Simulation summary

| formula | space group | system | theory | remark | result |
|---|---|---|---|---|---|
| Rb2CdZn2S4 | C2/m | (010) surface, 5.8 Å film | LDA | - | ionisation energy 3.8 eV |
| MnPtGe(11-20) surface | P-6m2 | 4.2 Å film | HSE06 | doubtful: it includes the strain energy of another functional's geometry | surface energy per unit area 1.2 J m-2 |
| TiTa5 | P21/m | substitutional Hf impurity at the Ti site, 1 in 4 | HSE06 | - | ΔE_sub 0.2 eV |
| Ca2Ir2GaSi | P4mm | Y substituting for Ca (8-fold site), 1 in 8 | SevenNet-l3i5 (machine-learned potential) | - | ΔE_sub -0.4 eV |